Pb2SnS3 (P21/m), (0 1 0) surface plane, 6.3 Å film
functional: DFT (PBE)
specific surface energy: 0.39 J/m2

CoNiGeSi (Pmn21), (010) surface, 5.3 Å film
functional: DFT (PBE)
specific surface energy: 1.96 J/m2